Simulation summary

Calculations on the boron self-interstitial in Na3BP2 in P2_1/c, No. 14 with r²SCAN with HSE06 band edges (remark: further charges may be stable) yield a number of singly occupied orbitals in the +3 charge state of 0.00, a number of singly occupied orbitals in the +1 charge state of 0.00, a number of singly occupied orbitals in the 0 charge state of 1, a number of singly occupied orbitals in the -1 charge state of 0.00 and a number of singly occupied orbitals in the -2 charge state of 1. Calculations on a tantalum antisite on the indium site in wolframite InTaO4 with r²SCAN with HSE06 band edges yield a number of singly occupied orbitals in the +2 charge state of 0.00, a number of singly occupied orbitals in the +1 charge state of 1 and a number of singly occupied orbitals in the 0 charge state of 2.